The (010) surface of MgSiAs2 (Pna21) (12.6 Å film) was studied in DFT-PBEsol (remark: doubtful: it includes the strain energy of another functional's geometry), where its γ_surf equals 0.6 J/m².